DFT results

At the r2SCAN meta-GGA level, La₃ScGa₂ (space group Ibam, orthorhombic) shows a shear modulus μ of 19.0 GPa, an elastic modulus of 50.1 GPa, a ν of 0.32, a crystal density of 5.75 g/cm3, a K of 45.9 GPa and a universal elastic anisotropy index of 0.65.